| crystal | system | functional | remark | average reaction energy per adsorbate (uncoated surface and gas as reference, negative = favourable) [eV] |
|---|---|---|---|---|
| bare (001) facet of the β polymorph of Mo2N | ordered monolayer of the amine C8H19N (R-NH2 → RNH2*, R = octyl), 5.54 molecules per nm², 1 per cell | r2SCAN+rVV10 on rev-vdW-DF2 geometries | not checked against measurements; r2SCAN+rVV10's magnetism here may be an artefact; the uncoated surface has a lower, rebuilt form | -1.72 |